{"compound": "Sr₂P₂Se₆", "space_group": "No. 14", "method": "HSE06", "formation energy from the elements [eV atom⁻¹]": -1.1}
{"compound": "Cr₂VBO₆(1 0 1̄) slab", "space_group": "No. 2", "method": "r²SCAN", "specific surface energy [J m-2]": 1.9}